Calculated properties

When the initial uptake of methoxo(methyl)bis(methylcyclopentadienyl)hafnium after the inhibitor bis(dimethylamino)dimethylsilane (100 Pa; a full layer wherever it stays) on pristine Cu(111) compared to a-HfO2 with a surface OH density of 6.7 per nm² (gas-phase precursor at a pressure of 10 Pa) is calculated with transition-state theory on optB88-vdW//r2SCAN+rVV10 (no better than guessing on published processes) (remark: r2SCAN+rVV10 missed its lab check on sticking probabilities; first steps on ideal surfaces, not a film's selectivity; one patch of a glass that a learned potential made; the limits are for a further step that takes 1 s or no time; this approach missed its lab check on selectivity; uptake on Cu(111) may be too high; uptake on HfO2 is rough), the lower bound on the uptake rate on Cu(111) relative to that on HfO2 at 150 °C, as log10 is 9.6, the lower bound on the uptake rate on Cu(111) relative to that on HfO2 at 250 °C, as log10 is 7.9, the lower bound on the uptake rate on Cu(111) relative to that on HfO2 at 350 °C, as log10 is 6.7, the upper bound on log10 of the uptake-rate ratio, Cu(111) to HfO2, at 150 °C is 19.9, the upper bound on log10 of the uptake-rate ratio, Cu(111) to HfO2, at 250 °C is 16.4 and the upper bound on log10 of the uptake-rate ratio, Cu(111) to HfO2, at 350 °C is 14.0.